Si: silicon with 2 C and 2 O added, structure 16d729 by PBEsol -> ΔE vs. initial structure -2.57 eV
HfO2: monoclinic HfO2 with 1 C, 1 N and 1 H added, and 1 O removed, structure 2ca0b9 by PBEsol -> ΔE vs. initial structure -5.58 eV
MgO: MgO with 1 B, 1 O and 2 H added, and 2 Mg removed, in charge state −1, structure 0a50e7 by PBEsol -> ΔE vs. initial structure -7.48 eV
Al2O3: α-Al2O3 with 1 C and 1 H added, and 1 Al and 2 O removed, in charge state +2, structure 6ef43f by PBEsol -> ΔE vs. initial structure -1.37 eV